Calculated properties

formula & functional & Ti-O distance in the transition state (breaking bond) [Å] & magnitude of the transition state's imaginary frequency (rigid slab) [cm-1] & net Bader charge on the adsorbate in the transition state [e] & zero-point correction to the forward barrier [eV] \\
\hline
reaction Ti(CH3CH(CH2)O)* → Ti* + CH3CH(CH2)O* on Si/Ti-terminated C54-TiSi2(131) (axes a < b < c) & rev-vdW-DF2 & 3.06 & 23 & -0.21 & 0.02 \\